Compound, Space group, Functional, Result
Ba8ScHf3Ta4O24, P4/mmm, r2SCAN, shear modulus of elasticity 99 GPa; Young's modulus of elasticity 249 GPa
Cs2TeF6, Fm-3m, G₀W₀@r2SCAN, computed G₀W₀ gap 7.47 eV